Crystal & Space group & Case & Method & Result \\
\hline
Y$_{4}$AuHg & P4/mmm & using the Y$_{4}$AuZn cell parameters & PBEsol & mean distance to the nearest neighbour 3.085 Å; mean distance from the Hg site to its 8 nearest neighbours 3.141 Å \\
C$_{4}$H$_{10}$N$_{4}$O$_{2}$ & P2$_{1}$/c & shear strain of +3.6% between the [010] and [001] directions & r²SCAN+D3(BJ) & calculated band gap 4.65 eV \\
SnBiS & C2/m & at 6 GPa & r2SCAN & calculated band gap 0.00 eV \\
La$_{3}$Cu$_{3}$Sb$_{4}$ & I$\bar{4}$3d & (110) biaxial strain, ε = +1.5% & HSE06 & onset of strong absorption (10 per μm) 1.387 eV; reflectance at 589 nm 52.27 %; refractive index at 589 nm 4.464; extinction coefficient at 589 nm 2.748; refractive index at 193 nm 1.201; extinction coefficient at 193 nm 2.171 \\